r²SCAN+rVV10 run on Rb₂LiCaI₅ in #36 finished: nearest neighbours (Li–I) = 2.66 Å, nearest neighbours (Ca–I) = 3.07 Å, nearest neighbours (Rb–I) = 3.55 Å